With r2SCAN+SOC, we obtain for a Cu-for-Au substitution in PdAuSn (space group #107) (1/9 substitution) a substitutional energy of 0.2 eV. Calculations on beta-W-type Nb3In with PBEsol+DMFT yield a largest long-lived d-shell local moment in the paramagnetic state of 0.200 μ_B, a maximum equal-time d-shell moment of 1.755 μ_B and a quasiparticle mass enhancement of 1.153. With r2SCAN meta-GGA, we obtain for In4N2PSb (space group #38) a density of states within about 0.4 eV of the Fermi energy of 0.160 states/eV per atom. Calculations on WSnS2Se2 (space group P-6m2) with optB88-vdW yield a density of states within about 0.4 eV of the Fermi energy of 0.372 states/eV per atom. Calculations on In4P3As (space group #160) with DFT (PBEsol) yield a V/N of 26 Å³ per atom. Calculations on Fe substituting for Cu (4-fold site) in La2PdCu3Al4 (space group C222) (1 in 9) with SevenNet-0 (machine-learned potential) yield a substitutional energy of 0.3 eV. Calculations on NaMg2InSe4 (100) (space group #121) (12.5 Å slab) with HSE06 hybrid DFT yield a calculated energy band gap of 2.1 eV. With HSE06 hybrid DFT, we obtain for a Mo-for-Ti substitution in cubic titanium trialuminide (1/8 substitution) (remark: doubtful) a substitutional energy of 1.3 eV. With DFT (PBEsol), we obtain for MnV2ZrO6 (space group #146) a calculated maximum gap around the Fermi energy of 0.207 eV and a calculated highest occupied to lowest unoccupied eigenvalue gap of 0.000 eV. Calculations on W2CoNi2Si4 (space group #44) with LAK yield a density of states within about 0.4 eV of the Fermi energy of 0.425 states/eV per atom. With HSE06 hybrid DFT, we obtain for a neutral C interstitial in Sc3Ga (space group Pm-3m) (32-atom cell) a density of states within about 0.4 eV of the Fermi energy of 0.990 states/eV per atom. Calculations on CaSnF6 (001) (space group #225) (4.2 Å slab) with DFT (PBEsol) yield an ionization energy of 8.9 eV. With WC, we obtain for SrNi2ZnF8 (100) (space group #65) (10.2 Å slab) a largest local magnetic moment (spin contribution) of 1.696 μ_B. Calculations on a Se-for-S substitution (site 4 of 5) in ZrMo3S5Te3 (space group #156) (1/20 substitution) with rVV10 yield a density of states within about 0.4 eV of the Fermi energy of 0.302 states/eV per atom, a spin polarization near the Fermi level of 7.25 %, a cell spin magnetic moment of 1.456 μ_B and a largest local magnetic moment (spin contribution) of 0.159 μ_B. Calculations on SrAuSbSe3 (010) (space group #11) (4.0 Å slab) with rMS-RPBEl (remark: doubtful: it includes the strain energy of another functional's geometry) yield a surface energy of 0.1 J/m². Calculations on YTi2Ru3 (space group #123) with DFT (PBEsol) yield a density of states within about 0.2 eV of the Fermi energy of 0.382 states/eV per atom, a modulus of rigidity (Hill average) of 77.92 GPa, an E_Hill of 205.0 GPa, an elastic modulus C11 of 347.5 GPa, an elastic modulus C12 of 98.32 GPa and an elastic modulus C13 of 115.3 GPa. With DFT (PBEsol), we obtain for a Ga-for-Mo substitution in scheelite-type calcium molybdenum oxide (space group #88) (1/4 substitution) (remark: doubtful: it relaxed to a cell whose proportions differ from the given one's by over 8%) a cell spin magnetic moment of 3 μ_B and a largest local magnetic moment (spin contribution) of 0.481 μ_B. Calculations on a Cu-for-Cd substitution in Cd2GeAs4 (space group #62) (1/8 substitution) with HSE06 hybrid DFT (remark: doubtful: it includes the strain energy of another functional's geometry) yield a substitutional energy of 0.8 eV. Calculations on Zn6Se5Te (space group P3m1) with DD-RSH-CAM yield a calculated maximum gap around the Fermi energy of 1.764 eV and a calculated highest occupied to lowest unoccupied eigenvalue gap of 1.764 eV. With HSE06 hybrid DFT, we obtain for a Cd-for-Mo substitution in scheelite-type strontium molybdate(VI) (1/4 substitution) (remark: doubtful) a calculated maximum gap around the Fermi energy of 3.099 eV. Calculations on Cs5HF4 (110) (space group #87) (20.1 Å slab) with optPBE-vdW (remark: doubtful: it includes the strain energy of another functional's geometry) yield a surface energy of 0.3 J/m². With HSE06 hybrid DFT, we obtain for an Ag-for-Zn substitution (site 5 of 5) in CdZn5S2Se4 (space group #1) (1/10 substitution) (remark: doubtful: it includes the strain energy of another functional's geometry) a substitutional energy of 2.5 eV. With DFT (PBEsol), we obtain for Co3CuAl2 (space group #99) a K_0 of 183 GPa. Calculations on a neutral C interstitial defect in RuPt4NiGe4 (space group #38) (30-atom simulation cell, with respect to the elemental phases) with vdW-DF2 (remark: doubtful: it includes the strain energy of another functional's geometry) yield a formation energy of 2.4 eV.